1. ordered Mg0.5Zn0.5S0.5Se0.5(10-10) [#186], 10.4 Å film: DFT (r2SCAN) ionization potential (IP) 5.93 eV
2. CdS(100) [#136], 10.6 Å film: DFT (r2SCAN) ionization potential (IP) 6.23 eV [observed: CdS (P63mc): ionisation energy = 7.21 eV]
3. AgZn2BO4(100) [#121], 9.5 Å film: HSE03 ionization potential (IP) 7.12 eV
4. ordered GaP0.6As0.4(100) [#44], 5.9 Å film: hybrid DFT (HSE06) ionization potential (IP) 5.69 eV
5. Sr2Sc2O5 [C2/m], (010) surface, 4.1 Å film: HISS ionization potential (IP) 5.76 eV
6. Zr3S2Se4 [C2/m], sheet, 3 layers: rVV10 ionization potential (IP) 5.84 eV
7. ordered Cd0.8Zn0.2O(11-20) [#160], 7.0 Å film: hybrid DFT (HSE06) ionization potential (IP) 6.53 eV
8. CaCuAs(110) [#109], 4.3 Å film: DFT (PBEsol) ionization potential (IP) 3.92 eV